zinc-blende GaP [F4̄3m, no. 216], Pt substituting for Ga (Pt_Ga), μ_i = μ_i(pure element) for every species
functional: rev-vdW-DF2 with HSE06 band edges
remark: not checked against measurements
defect formation energy at mid-gap: 1.51 eV
stable charge state q at midgap E_F: -1 e

scandium aluminum nitride (ScAl₇N₈) [Cm, no. 8], Pd interstitial defect (Pdᵢ), ordered compound, μ_i set to the pure elements
functional: r2SCAN with HSE06 band edges
remark: a lower state may be missing; not converged with the cell's size; not checked against measurements
defect formation energy at mid-gap: 5.08 eV
stable charge state q at midgap E_F: 0.00 e

Dy2O3 [Ia-3], Be on Dy's site, on the 8a site with 6 O neighbours at a mean 2.28 Å, with the pure elements as reservoirs
functional: r2SCAN with HSE06 band edges
remark: the guest's 4f shell is frozen; not checked against measurements
defect formation energy at mid-gap: 5.39 eV
stable charge state q at midgap E_F: -1 e

In₄AsP₃ [P4̄3m, no. 215], K interstitial defect (Kᵢ), ordered compound, μ_i set to the pure elements
functional: rev-vdW-DF2 with HSE06 band edges
remark: a lower state may be missing; not checked against measurements
defect formation energy at mid-gap: 1.11 eV
stable charge state q at midgap E_F: 1 e